ordered Hf0.5Ti0.5NbSi2 (Pm, no. 6)
functional: DFT-PBEsol
volume: 15.3 Å³/atom